DFT results

formula & symmetry & case & functional & remark & result \\
\hline
the aqueous cleavage of the Si-Si bond of Si(SiH3)(OH)F-SiH3 (a cluster model of silicon) by HF2⁻ & - & 3 further explicit waters, etchant at 1 mol/L, associative path & LC-ωPBE-D3(BJ)/SMD//B3LYP-D4 & this method missed its lab check & G(reactant complex) − G(separated reactants) at 25 °C 21.0 kJ mol⁻¹; free energy of TS1 (Si–F formation with H transfer) relative to the isolated reactants at 25 °C 28.9 kJ mol⁻¹; relative free energy ΔG of the adduct IM1 at 25 °C (separated reactants taken as zero) 13.2 kJ mol⁻¹; free energy of the second transition state (Si–Si bond breaking) with respect to the isolated reactants at 25 °C 74.9 kJ mol⁻¹; Gibbs free energy of the second intermediate (bond cleaved, new group on the central atom) relative to the separated reactants at 25 °C 64.9 kJ mol⁻¹; free energy of the third transition state (2 hydrogen transfers) relative to the isolated reactants at 25 °C 63.7 kJ mol⁻¹ \\
bare W(110) & - & Mo(C6H6)2 adsorbed, 1.13 nm² cell & r2SCAN+rVV10 & crowded by its periodic images; the adsorbed molecule has a nearly broken bond & Δμ per cell on adsorption (positive for positive end outward) 0.89 e Å; ΔΦ$_{ads}$ -1.43 eV; zero-point energy correction to the adsorption energy -0.23 eV; entropy change on adsorption (harmonic approximation, 250 °C, 1 bar) -216 J/(mol K) \\
clean Ru(0001) surface & - & tetrakis(dimethylamido)hafnium adsorbed on a full inhibitor layer of butanal (bound by butanal → C4H7O* + ½ H2; 3.8 per nm²), surface cell area 1.57 nm² & r2SCAN+rVV10 & - & shortest distance from the molecule's Hf to an inhibitor's H 3.22 Å; precursor Hf height above the top non-hydrogen atom of the undisturbed layer 2.7 Å; adsorbate net charge from Bader analysis 0.02 e \\
clean Ir(111) surface & - & surface Ir atom (bonded to 9 Ir, and to Cl of the adsorbate; 0.1 Å above the adsorbate-free surface's top heavy atom; one of 2 alike) beside intact adsorbed MoOCl4, areal coverage of 0.98 per square nanometer & r2SCAN on r2SCAN+rVV10 geometries & partly dissociated, with a bond stretched by over 18%; at best metastable, as a reacted form is lower & Q$_{Bader}$ of Ir (ground state) 0.10 e; net Bader charge of the core-ionized iridium atom, core-hole charge included -0.07 e \\
4H-SiC & P6$_3$mc, no. 186 & N-P pair (N$_\text{i}$–P$_\text{Si}$), polytype 4H, quasicubic (k) site of the Si sublattice, defect charge +1, total spin 1/2, local symmetry ≈ C1 & DD-PBE0 on HSE06 geometries & - & integrated spin density summed over all C sites 0.80 electrons; integrated spin density summed over all N sites 0.08 electrons; integrated spin density summed over all P sites 0.01 electrons; integrated spin density summed over all Si sites 0.11 electrons \\
gas-phase reaction Ni(dmamp)2 + H2O → Ni(OH)(dmamp) + Hdmamp & - & dmamp: 1-dimethylamino-2-methyl-2-propoxo & transition-state theory on ωB97M(2)//PBE0-D3(BJ) & not checked against measurements; the saddle lies below the separated products; far from the other functionals; a ground state's spin is unsure; the products need a change of spin; the barrier from the reactants' complex may be much higher & base-10 logarithm of the per-molecule reaction rate in s⁻¹ at 200 °C and p(co-reactant) = 100 Pa -6.1; base-10 logarithm of the per-molecule reaction rate in s⁻¹ at 300 °C and p(co-reactant) = 100 Pa -4.6; base-10 logarithm of the per-molecule reaction rate in s⁻¹ at 400 °C and p(co-reactant) = 100 Pa -3.5 \\
gas-phase reaction V(NtBu)(NEtMe)3 → V(NtBu)(NEtMe)2 + NEtMe & - & - & PBE0-D3(BJ) & not checked against measurements & bond dissociation energy at 298 K (as an enthalpy) 271.4 kJ mol⁻¹; ΔS(298 K, 1 bar) for the reaction 216 J/(mol K) \\
amorphous SiO2 with one OH group to six Si (modelled as Si36O75H6) & - & one Xe atom, at one cell's lowest site, centred 3.08 Å from the nearest atom of the undisturbed glass, closest contact Xe to O 3.21 Å, at rest & r2SCAN+rVV10 & the glass is a bond-switching model & rigid-host harmonic ω$_{max}$ of the guest 80 cm^-1; ω$_{harm}$ of the guest (2nd highest mode, fixed host) 70 cm^-1; ω$_{harm}$ of the guest (3rd highest mode, fixed host) 30 cm^-1 \\
GaYI & P-3m1, no. 164 & relaxed using the r2SCAN functional & r²SCAN & without dispersion, so weakly bound layers or chains may lie too far apart & ρ₀λ product along a (constant mean free path approximation) 83.3 ×10⁻¹⁶ Ω m²; c-axis ρ₀λ figure of merit in the constant-mean-free-path approximation 281 ×10⁻¹⁶ Ω m²; ρ·λ (constant-MFP model, with ρ taken as 3/Tr σ) 109 ×10⁻¹⁶ Ω m² \\
Ir single atom on pristine 1H-phase MoS$_2$ monolayer, free-standing & - & at its adsorption site & r2SCAN+rVV10 & this method missed its lab check & distance from the sheet's mid-plane 2.65 Å \\
nitrogen solute at the Σ11[1-10](113) symmetrical tilt grain boundary in face-centered cubic copper & - & most stable solute configuration, Γ = 1/0.85 atoms/nm² & r²SCAN & - & distance between the nitrogen solute and its closest copper neighbor 1.99 Å; Bader charge of the N solute -1.24 e; Voronoi cell volume of the N solute 7.6 Å3 \\
gas-phase reaction ZrEt3 → ZrEt2 + Et & - & - & ωB97M(2)//PBE0-D3(BJ) & not checked against measurements; a ground state's spin is unsure & bond dissociation energy at 298 K (as an enthalpy) 272.0 kJ mol⁻¹ \\